According to DFT (r2SCAN), SnZn<sub>2</sub>AuCa (I4mm) has an ε<sub>1</sub> at 633 nm of 1.5 and an Im(ε) at 633 nm of 22.